First-principles data

Compound & Symmetry & System & Theory & Remark & e²qQ/h of ⁴⁷Ti [MHz] & Quadrupolar asymmetry parameter η$_Q$ \\
\hline
rutile TiO$_2$ & P4$_2$/mnm, #136 & Cu dopant on a Ti site, charge -1, spin 1, about D2h symmetry, nucleus: Ti with 6 O at 1.92 to 2.04 Å, 3.52 Å from the atom with the most spin, mean of 4 alike & hybrid DFT (HSE06) & not checked against measurements & -15.8 & 0.06 \\